First-principles data

| formula | symmetry | case | functional | remark | result |
|---|---|---|---|---|---|
| MgS | P3m1 | under biaxial strain of +2% in the (0001) plane | GGA-PBE | - | strain energy per atom 5.686 meV per atom; average in-plane stress (tensile positive) 1.936 GPa |
| Co3Cu5Ru2 | P-6m2 | ε_biax = +2% in the (10-10) plane, all other strains zero | PET-OMat-S (machine-learned potential) | - | strain energy per atom 10.93 meV per atom; average in-plane stress (tensile positive) 6.871 GPa |
| A15 AsV3 | Pm-3n | under biaxial strain of +1% in the (110) plane | PET-OMat-S (machine-learned potential) | - | strain energy per atom 2.420 meV per atom; average in-plane stress (tensile positive) 2.953 GPa |
| ordered GaSe0.25S0.75 | P3m1 | under biaxial strain of +3.6% in the (0001) plane | PBE+D3(BJ) | doubtful | strain energy per atom 20.41 meV per atom |
| SnGe7 | P3m1 | +3% biaxial strain in the (0001) plane | SevenNet-0 (machine-learned potential) | - | strain energy per atom 7.316 meV per atom; average in-plane stress (tensile positive) 1.585 GPa |
| Br2Pb | - | freestanding sheet, biaxial in-plane strain ε = +4.8% | MS2 | - | strain energy per atom 14.79 meV per atom; average in-plane stress (tensile positive) 0.853 N/m |
| CoNiSi4 | C2/m | ε_biax = -4.5% in the (010) plane, all other strains zero | GFN1-xTB (tight binding) | - | strain energy per atom 58.06 meV per atom; average in-plane stress (tensile positive) -16.87 GPa |
| Bi5SbSe2Te7 | P3m1 | under biaxial strain of -0.5% in the (0001) plane | GFN1-xTB (tight binding) | - | strain energy per atom 0.279 meV per atom; average in-plane stress (tensile positive) -0.308 GPa |
| NbFeSb | F-43m | +6.75% shear strain between [001] and [110] | PBEsol+U | - | strain energy per atom 16.27 meV per atom; shearing stress 4.590 GPa |
| InGaAsSb | Pmm2 | +3% biaxial strain in the (001) plane | LAK | - | strain energy per atom 11.90 meV per atom; average in-plane stress (tensile positive) 2.055 GPa |
| Hg2Cd2S3Se | P3m1 | -0.5% biaxial strain in the (11-20) plane | LDA | - | strain energy per atom 0.291 meV per atom; average in-plane stress (tensile positive) -0.373 GPa |
| Au2PPbSb | Amm2 | +3.6% uniaxial deformation along [010] | PET-OMAD-S (machine-learned potential) | - | strain energy per atom 5.616 meV per atom; applied uniaxial stress (σ > 0 for tension) 1.888 GPa |
| 18R-SZn | R3m | -1% uniaxial deformation along [0001] | Stillinger-Weber (force field) | - | strain energy per atom 0.416 meV per atom; applied uniaxial stress (σ > 0 for tension) -0.681 GPa |
| Ir2P3RuSc3 | Amm2 | under biaxial strain of +2% in the (010) plane | PET-OMAD-S (machine-learned potential) | - | strain energy per atom 11.90 meV per atom; average in-plane stress (tensile positive) 6.291 GPa |
| zinc-blende GaSb | F-43m | -3% uniaxial deformation along [111] | LDA | - | strain energy per atom 8.208 meV per atom; applied uniaxial stress (σ > 0 for tension) -2.968 GPa |
| InGaAlN3 | P3m1 | +1.5% biaxial strain in the (11-20) plane | SCAN | - | strain energy per atom 6.294 meV per atom; average in-plane stress (tensile positive) 6.852 GPa |